DFT results

Formula  Case  Method  Remark  Quadrupole coupling C_Q of ¹¹⁵In [MHz]
amorphous phase of In-Ga-Zn-O with 3:1:1 cation stoichiometry  In atom (bonded to 5 O; to 6 O without the defect; 2.37 Å from the defect) at an O vacancy (charge +2; the missing O was bonded to 3 In and 1 Zn; nearest metals In at 2.2 Å, In at 2.4 Å, Zn at 2.7 Å, In at 2.7 Å and Zn at 2.9 Å)  HSE06 on r2SCAN geometries  such values missed their lab check, which had only other elements; a learned potential made the glass  -129